Compound & Space group & Theory & Shear modulus of elasticity [GPa] & Young's modulus E [GPa] \\
\hline
PrMg$_2$Ni$_8$Pd & R$\bar{3}$m & DFT (r2SCAN) & 60 & 156 \\
Ti$_2$ZnN MAX phase & - & DFT (r2SCAN) & 103 & 253 \\
Sc2AlN & C2/c & DFT (r2SCAN) & 83 & 198 \\
Li$_2$PtF$_6$ & P4$_2$/mnm & r2SCAN+rVV10 & 17 & 47 \\